DFT results

According to DFT-r2SCAN, Sr3In4Ga2As6 (space group C2/c) has a volume of 27.1 Å³/atom.
According to DFT-r2SCAN, Sr2Ni2Cu (space group P-3m1) has a net magnetic moment of 0.00 μB/atom.
At the DFT-r2SCAN level, Cs6InGaSb4 (space group P2_1/m) shows a formation energy of -0.58 eV/atom.
According to r2SCAN+rVV10, Sr2PtP2 (space group Immm) has a formation energy of -1.21 eV/atom.